Computed values

crystal & symmetry & case & functional & remark & result \\
\hline
tetragonal ScTiAg$_4$ & P4/mmm & - & MS0 & - & density of states within about 0.4 eV of the Fermi level 0.386 states/eV per atom; spin polarisation near the Fermi level 10.43 %; largest spin moment on one atom 0.702 μB \\
(101) tetragonal Ba$_3$Mg$_2$Zn surface & P4/mmm & 11.7 Å film & HSEsol & doubtful: it includes the strain energy of another functional's geometry & surface energy 0.53 J/m² \\
(110) cubic LaYRhCu surface & F-43m & 4.9 Å film & r²SCAN & doubtful & density of states within about 0.2 eV of the Fermi level 0.827 states/eV per atom \\
rhombohedral Rh$_3$S$_8$ & R-3 & - & DFT-LDA & - & density of states within about 0.4 eV of the Fermi level 0.346 states/eV per atom \\
ZrB12 & Fm-3m & (001) surface, 7.4 Å film & r2SCAN+SOC & - & density of states within about 0.2 eV of the Fermi level 0.223 states/eV per atom \\
trigonal Zr$_5$Ge$_3$O & P-31m & lead atom occupying a zirconium lattice site (8-fold site), 1 in 30 & r²SCAN & - & density of states within about 0.4 eV of the Fermi level 0.453 states/eV per atom \\
monoclinic Cd$_2$Zn$_3$SSe$_4$ & C2 & neutral selenium vacancy (next to 1 Cd and 3 Zn), 40-atom cell, from the pure elements & r2SCAN+D3(BJ) & - & formation energy 3.54 eV \\
PdCuZnAl & F-43m & (110) surface, 10.6 Å film & r²SCAN & doubtful: the k-mesh, or the interpolation on it, may be too coarse & density of states within about 0.2 eV of the Fermi level 0.309 states/eV per atom \\